[GeCl3]⁻ dissolved in water, trigonal pyramidal, spin multiplicity 1 | B3LYP-D4/C-PCM with no outer waters | bond length from Ge to Cl: 2.361 Å